{"compound": "Ba2SrTi3O9", "space_group": "Cmmm", "method": "PBEsol", "CBM effective mass [m_0]": 0.56}
{"compound": "Ga3P2As (11-20)", "space_group": "P3m1", "system": "7.8-Å-thick slab", "method": "HSE06@PBE", "E_vac − E_CBM [eV]": 3.86}